First-principles data

## Be2Mg3Se4Te [Imm2]
PBEsol results
calculated band gap: 1.41 eV

## FeCaSrBaSe6 [P4_2/mmc]
HSE06 results
calculated band gap: 0.00 eV